Simulation summary

## HfSnO4 (Cmmm), +1% biaxial strain in the (001) plane, other dimensions held
DFT-LDA results
computed energy gap: 2.11 eV